DFT results

Formula	Symmetry	Case	Theory	Result
Cr3O4(OH)F	Cm	double counting: following, kelvin: 600	PBEsol+DMFT at 600 K, paramagnetic	DMFT spectral gap in the paramagnetic state 0.0 eV; maximum persistent local magnetic moment along one axis in the paramagnetic state (DMFT) 2.9 μB; largest instantaneous local magnetic moment along one axis from DMFT 3.02 μB
BaSr2CdSi2O8	P-3	-	DFT-HSE06	enthalpy of formation -2.81 eV atom⁻¹
VMnNi2Sb2	P-4m2	-	DFT-PBE	net magnetization 1.00 μB per atom
Tl2BrCl	Fm-3m	-	DFT-HSE06	computed electronic band gap 2.64 eV
CsCuThTe3	Cmcm	-	r²SCAN+rVV10	D_calc 6.25 g/cm^3; E_compound − E_competing phases -42 meV/atom; atomisation energy per atom 4.32 eV atom⁻¹
BaSrHf2O6	Imm2	-	DFT-HSE06	computed electronic band gap 5.50 eV
Tl2NiCl5	P4/mmm	-	r²SCAN+U	net magnetization 0.00 μB per atom
OsO2F	P21/c	-	r²SCAN+rVV10	enthalpy of formation -1.38 eV atom⁻¹
TlAg3O3	Pbcm	-	DFT-r2SCAN	volume 16.0 Å³/atom
MgTa2S4	Pnnm	-	DFT-r2SCAN	computed volume deformation potential aV of the bandgap -1.14 eV; hydrostatic pressure coefficient of Eg 11.7 meV per GPa; computed direct-gap volume deformation potential aV -1.18 eV
LiTcO4	C2/c	-	DFT-HSE06	computed electronic band gap 4.51 eV
RbAuF2	R-3m	-	DFT-r2SCAN	volume 25.8 Å³/atom
KTiTe2	P-6m2	-	DFT-r2SCAN	volume 29.6 Å³/atom
YAlF6	P4122	-	PBE0	enthalpy of formation -4.00 eV atom⁻¹
TiAs2Se2S3	C2	-	vdW-DF-cx	energy of exfoliation 25.2 meV Å⁻²
GdRh3Si2	P6/mmm	-	DFT-r2SCAN	volume 16.0 Å³/atom